Computed values

- Sn2S3Te (C2): PBEsol electron effective mass 0.24 electron masses
- In$_2$AlGaN$_2$As$_2$ (No. 25), 2 + 2 superlattice: PBE density of states within about 0.4 eV of the Fermi level 0.242 states/eV per atom